tetragonal CuLa2Si [P4/mmm]; revPBE+D3(BJ) (remark: doubtful: it includes the strain energy of another functional's geometry); ΔEf: -0.3 eV/atom
rhombohedral O6SrZr3 [R32]; revPBE (remark: doubtful: it includes the strain energy of another functional's geometry); ΔEf: -2.9 eV/atom
monoclinic AlGa3N6Sc2 [P2/m]; rSCAN (remark: doubtful: it includes the strain energy of another functional's geometry); ΔEf: -1.0 eV/atom
orthorhombic Ag3Sn2Zn3 [Pmm2]; GGA-PBE; ΔEf: 0.1 eV/atom
monoclinic B3Co4 [C2/c]; r²SCAN (remark: doubtful: it includes the strain energy of another functional's geometry); ΔEf: -0.2 eV/atom
GaNi2Al [Fm-3m]; GGA-PBEsol; ΔEf: -0.5 eV/atom
rhombohedral AuS2Sb [R3m]; r²SCAN; ΔEf: 0.0 eV/atom
MnFeCo2Ni4 [Pmm2]; GGA-PBE; ΔEf: -0.1 eV/atom